DFT results

When HfNb (space group Pm-3m) is calculated with DFT-PBE, the electronic DOS in a window of about ±0.2 eV centered on the Fermi energy is 1.881 states/eV per atom and the average electron speed at the Fermi level is 4.337 10⁵ m/s.
When ZrRuN2 (space group P-3m1) is calculated with DFT-PBE, the electronic DOS in a window of about ±0.2 eV centered on the Fermi energy is 0.699 states/eV per atom and the average electron speed at the Fermi level is 2.199 10⁵ m/s.
We ran TPSS on orthorhombic Co1 Fe1 Ni1 Pd1 (space group Pmmm, #47) and found that its electronic DOS in a window of about ±0.2 eV centered on the Fermi energy is 0.530 states/eV per atom, its average electron speed at the Fermi level is 4.437 10⁵ m/s, its spin polarization near EF is -43.71 % and its largest local spin magnetic moment μ_spin is 2.894 Bohr magnetons.
We ran DFT-PBEsol on tetragonal Al4 Co1 Ni2 Pt1 (space group P4/mmm, #123) and found that its electronic DOS in a window of about ±0.2 eV centered on the Fermi energy is 0.481 states/eV per atom.